r²SCAN+rVV10 gives bis(ethylbenzene)molybdenum adsorbed on Si(100)-(2×1), with one Cl on each dimer atom (1.18 nm² cell) (remark: an electron probably moves on adsorption) a shortest distance from the molecule's H to the surface's Cl of 2.81 Å.